* cubic lanthanum sesquioxide [Ia-3], Cd_{La} (site 1 of 2), site fraction 1/16: r²SCAN+D3(BJ) net magnetic moment of the simulation cell (spin only) 1 Bohr magnetons, maximum local spin moment 0.139 Bohr magnetons
* silicon(IV) oxide [Ama2], P_{O} (site 3 of 3), site fraction 1/24: r²SCAN+D3(BJ) net magnetic moment of the simulation cell (spin only) 1 Bohr magnetons, maximum local spin moment 0.356 Bohr magnetons
* InLaSr2Te4 [P2/m], neutral Vac_{Te} (next to 1 In, 2 La and 3 Sr), 32 atoms/cell: r²SCAN+rVV10 (remark: doubtful: the moment doesn't fit the electron count, so bands are partly filled on this k-mesh) net magnetic moment of the simulation cell (spin only) 0.817 Bohr magnetons, maximum local spin moment 0.112 Bohr magnetons
* Sc2In3Ga3N8 [P3m1], neutral In vacancy (site 1 of 3), 48-atom cell: DFT (r2SCAN) net magnetic moment of the simulation cell (spin only) 3 Bohr magnetons, maximum local spin moment 0.665 Bohr magnetons
* O6ScY3 [R-3], Hf_{Y}, site fraction 1/12: DFT (PBEsol) net magnetic moment of the simulation cell (spin only) 1 Bohr magnetons, maximum local spin moment 0.149 Bohr magnetons
* BeLa3CrS7 [P63], neutral O interstitial, 24-atom cell: LDA+U+SOC (remark: not the ground state) net magnetic moment of the simulation cell (spin only) 5.999 Bohr magnetons, maximum local spin moment 3.152 Bohr magnetons, magnitude of the largest atomic orbital magnetic moment 0.020 Bohr magnetons
* Ba2CuFO2 [R-3m], Ni_{Cu}, site fraction 1/7: BEEF-vdW net magnetic moment of the simulation cell (spin only) 0.999 Bohr magnetons, maximum local spin moment 0.801 Bohr magnetons
* AuLaS2 [Pbcm], As_{S} (5-fold site), site fraction 1/16: r²SCAN+rVV10 net magnetic moment of the simulation cell (spin only) 1 Bohr magnetons, maximum local spin moment 0.260 Bohr magnetons
* strontium tin oxide [Imma], Rh_{Sn}, 12.5% Rh doping: MS1 net magnetic moment of the simulation cell (spin only) 1 Bohr magnetons, maximum local spin moment 0.665 Bohr magnetons
* B2BaO6Sn [R-3], vanadium-on-Sn substitution, site fraction 1/4: DFT (r2SCAN) net magnetic moment of the simulation cell (spin only) 0.999 Bohr magnetons, maximum local spin moment 1.003 Bohr magnetons
* Na2TiGeO5 [P4/nmm], neutral Ti vacancy, 36-atom cell: DFT (r2SCAN) net magnetic moment of the simulation cell (spin only) 4 Bohr magnetons
* BaKSb [P31m], Sn_{Sb} (next to 3 Ba and 6 K), site fraction 1/18: DFT (r2SCAN) net magnetic moment of the simulation cell (spin only) 1 Bohr magnetons, maximum local spin moment 0.509 Bohr magnetons
* ZnReF6 [R-3], O substituting for F, 4.17% O: BLYP net magnetic moment of the simulation cell (spin only) 9 Bohr magnetons, maximum local spin moment 2.343 Bohr magnetons
* L12 FeNi3 [Pm-3m], Ta_{Ni}, site fraction 1/24: hybrid DFT (HSE06) (remark: doubtful) net magnetic moment of the simulation cell (spin only) 42.27 Bohr magnetons
* fergusonite lanthanum orthoniobate [C2/c], In_{Nb}, site fraction 1/4: DFT (LDA) net magnetic moment of the simulation cell (spin only) 2 Bohr magnetons, maximum local spin moment 0.365 Bohr magnetons
* rubidium tellurate [I4/mmm], neutral F_{i}, 35 atoms/cell: DFT (PBEsol) net magnetic moment of the simulation cell (spin only) 1 Bohr magnetons, maximum local spin moment 0.129 Bohr magnetons
* B1 magnesium selenide, Ta_{Mg}, site fraction 1/27: PBEsol+SOC net magnetic moment of the simulation cell (spin only) 2.936 Bohr magnetons, maximum local spin moment 1.526 Bohr magnetons, magnitude of the largest atomic orbital magnetic moment 0.311 Bohr magnetons
* Al3InP3Sb [R3m], neutral Vac_{In}, 32 atoms/cell: vdW-DF2 (remark: doubtful: the moment doesn't fit the electron count, so bands are partly filled on this k-mesh) net magnetic moment of the simulation cell (spin only) 0.878 Bohr magnetons, maximum local spin moment 0.493 Bohr magnetons
* trirutile O6V2W, Sn_{V}, site fraction 1/8: HSE12s net magnetic moment of the simulation cell (spin only) 15 Bohr magnetons, maximum local spin moment 1.690 Bohr magnetons
* cesium tetrabromothallate [P2_12_12_1], Se_{Br} (site 1 of 4), 3.12% Se doping: DFT (PBEsol) net magnetic moment of the simulation cell (spin only) 1 Bohr magnetons, maximum local spin moment 0.443 Bohr magnetons
* Cd2HgSTe2 [I-4m2], neutral Hg_{S}, 30 atoms/cell: DFT (PBEsol) net magnetic moment of the simulation cell (spin only) 0.091 Bohr magnetons, maximum local spin moment 0.008 Bohr magnetons
* LaAsO4 [I41/a], Ge substituting for As, 1 in 4: BLYP net magnetic moment of the simulation cell (spin only) 1 Bohr magnetons, maximum local spin moment 0.166 Bohr magnetons
* Bi2O2BrI, neutral Bi-on-I antisite in a sheet, 24-atom cell: r²SCAN+D4 net magnetic moment of the simulation cell (spin only) 2 Bohr magnetons, maximum local spin moment 1.168 Bohr magnetons
* CdK2O4Ti [I-4], vanadium-on-Ti substitution, site fraction 1/4: DFT (PBEsol) (remark: doubtful: it relaxed to a cell whose proportions differ from the given one's by over 8%) net magnetic moment of the simulation cell (spin only) 0.732 Bohr magnetons, maximum local spin moment 0.444 Bohr magnetons